formula, space group, system, functional, remark, lowest optical phonon at the zone centre (negative if imaginary) [cm⁻¹]
Hg₂Mg₃Se₄Te, No. 44, -, MACE-MPA-0 (machine-learned potential), -, 15.58
C₄H₆Cl₁₀Ge₄, No. 2, -, PET-MAD-S 1.6+D3(BJ) (machine-learned potential), -, 36.42
YPd₂In₃, No. 191, -, PET-OMAD-S (machine-learned potential), -, -48.20
NaNdTa2O6, Fm-3m, -, MACE-MPA-0 (machine-learned potential), -, -167.0
LiRhSi₂, No. 11, -, PET-OMat-S (machine-learned potential), doubtful, 20.27
C₂₀H₁₈, No. 5, at 3 GPa, rVV10, -, 60.84
FeRu₃, No. 139, -, SevenNet-l3i5 (machine-learned potential), not the ground state, -28.17
P2Se3, P-3m1, -, DFT (LDA), -, 90.67
Cs2PdNiH6, P-3m1, -, MACE-MPA-0 (machine-learned potential), -, 35.81
C₁₀H₁₆N₂O₃Se₄, No. 15, -, HSE06+D3(BJ), -, 13.78
calcium plumbate, No. 139, -, SevenNet-l3i5 (machine-learned potential), -, -133.3
Al₃Mo₅, No. 44, -, PET-OMAD-S (machine-learned potential), -, 35.61